DFT results

| formula | space group | theory | electron effective mass [electron masses] |
|---|---|---|---|
| CaLa9Cr5Ti5O30 | P1 | r2SCAN+U | 21.00 |
| Fr3OI | P6_3/mmc | r2SCAN+rVV10 | 0.27 |
| K4LaTb3Se8 | R-3m | r2SCAN+rVV10 | 0.60 |
| CeNdBr5 | P2_1/m | r2SCAN+rVV10 | 13.00 |
| Sr2ZnSbAs | Cmc2_1 | r2SCAN+rVV10 | 0.17 |
| CsKTe5 | Cm | r2SCAN+rVV10 | 0.24 |
| NbI2Br2 | Immm | r2SCAN+rVV10 | 2.00 |
| C15H8F3NO2 | Cc | r2SCAN+rVV10 | 4.40 |
| LiCuP2O6 | C2/c | r2SCAN | 0.71 |
| Sr3AlSb3 | Cmce | r2SCAN+rVV10 | 0.50 |
| Chevrel-phase MgMo3Se4 | P-1 | r2SCAN | 1.40 |
| Rb3La2HoTe6 | C2/m | r2SCAN+rVV10 | 0.58 |
| KBSe3 | Cc | r2SCAN+rVV10 | 1.70 |
| N (nitrogen) | R-3c | r2SCAN+rVV10 | 3.90 |
| LiOsO3 | R-3c | r2SCAN | 0.56 |
| Ag2CdO4 | I41/a | r2SCAN | 2.10 |
| RbFeTeO6 | P312 | r2SCAN+U | 3.10 |
| C14H10Hg2S2 | P-1 | r2SCAN+rVV10 | 1.20 |
| Cu6SnO8 | Fm-3m | r2SCAN | 2.60 |
| RbAuNpS3 | Cmcm | r2SCAN+rVV10 | 4.20 |
| GdNi2O4 | C2/c | r2SCAN+U | 11.00 |
| K3Br2Cl | P-3m1 | r2SCAN+rVV10 | 0.41 |
| Cs3TlMo2O8 | P-3m1 | r2SCAN | 3.60 |
| KSr2Ta3O10 | P4/mmm | r2SCAN | 0.44 |
| CsPbYO3 | P2_1/m | r2SCAN+rVV10 | 1.30 |
| KHgAsCl6 | P312 | r2SCAN+rVV10 | 1.00 |
| V2O5 (vanadium pentoxide) | C2/m | r2SCAN | 2.80 |
| SrP6N12H4 | Fmm2 | r2SCAN | 0.89 |
| CsRbHfSe3 | C2/c | r2SCAN+rVV10 | 1.70 |
| MgSn2Se4 | C2/m | r2SCAN+rVV10 | 0.24 |
| Cs2RhCl4F2 | C2/m | r2SCAN+rVV10 | 14.00 |
| C7H12O4 | P-1 | r2SCAN+rVV10 | 13.00 |